Calculated properties

crystal & space group & functional & result \\
\hline
SrSnTi2O6 & P4/mmm & r²SCAN0 & calculated band gap 3.56 eV \\
ordered NiIn1.25Ga0.75 & P-43m & PBEsol & formation energy -0.18 eV/atom \\